DFT results

compound; symmetry; method; remark; electron effective mass [mₑ]
SrSnTe2; R-3m, No. 166; rSCAN; -; 0.22
Mg2Si2GeO8; C2, No. 5; DFT (PBEsol); -; 0.42
InAl3P2Sb2; Cm, No. 8; DFT (r2SCAN); -; 0.31
CdZn3S2Te2; Pm, No. 6; DFT (LDA); -; 0.11
CsBe4P3; P4/mmm, No. 123; DFT (r2SCAN); doubtful; 0.36
Li2CaMgCl6; R3; DFT (PBEsol); -; 0.42
Cd2Ge2P3Sb; C2, No. 5; hybrid DFT (HSE06); -; 0.09
NbPtGa; F-43m, No. 216; DFT (PBEsol); -; 0.11